Computed values

With r2SCAN, we obtain for Ta substituting for Al at the (101)[010] symmetric tilt grain boundary in θ-CuAl$_2$ (solute coverage 1.08 atoms/nm²) (remark: not checked against measurements; a lower structure of the clean boundary exists) a segregation energy from the same sort of site in bulk CuAl2 (negative if bound) (most stable site) of -0.14 eV.